First-principles data

compound & space group & method & n$_{r2SCAN}$ & optical birefringence from the r2SCAN functional \\
\hline
NaBeAs & P6$_{3}$/mmc, #194 & r²SCAN, on the structure from HSEsol, of the electrons alone, at long wavelengths & 2.659 & 0.416 \\
KCuHf(CN$_{2}$)$_{3}$ & P6$_{3}$, #173 & r²SCAN, on the structure from r²SCANh, of the electrons alone, at long wavelengths & 2.151 & 0.361 \\